With r2SCAN meta-GGA, we obtain for an O atom (bonded to 2 In, 1 Ga and 1 Zn; 3.62 Å from the defect) at an O vacancy holding one H (charge +1; as H on metal; the missing O was bonded to 3 In; nearest metals In at 2.1 Å, In at 2.1 Å, In at 2.2 Å, Zn at 2.9 Å and Ga at 3.4 Å) in amorphous InGaZnO4 (cooled at 3 K/ps) (remark: such values missed their lab check; a learned potential made the glass) a C_Q(¹⁷O) of -2.31 MHz and an electric field gradient asymmetry parameter of 0.52.